Computed values

a-InGaZnO4 cooled at a rate of 3 × 10¹² K/s, Zn atom (bonded to 4 O; to 5 O without the defect; 2.53 Å from the defect) at an O vacancy holding two H (charge +2; as one H on metal and a hydroxyl; the missing O was bonded to 1 In, 1 Ga and 1 Zn; nearest metals In at 2.0 Å, Ga at 2.0 Å, Zn at 2.5 Å, Zn at 2.9 Å and Ga at 2.9 Å) by r2SCAN (remark: such values missed their lab check; a learned potential made the glass) → quadrupole coupling C_Q of ⁶⁷Zn 16.9 MHz, field-gradient asymmetry η 0.52
OH-terminated amorphous SiO2 (4.1 OH nm⁻²), reaction O-H* + HfCl4 → O-HfCl3* + HCl at a full inhibitor layer of (dimethylamino)trimethylsilane (bound by SiMe3(NMe2) + H* → SiC3H9* + C2H7N; 2.8 per nm²), less one molecule per cell,, A = 1.45 nm², P = 10 Pa by transition-state theory on r2SCAN+rVV10 (remark: not checked against measurements; one patch of a glass that a learned potential made; the slab has a lower form; with estimated vibrations) → log10 of the rate constant of desorption of the gaseous product in s⁻¹ (250 °C) 11.6, log10 of the reaction probability per collision (250 °C) -2.0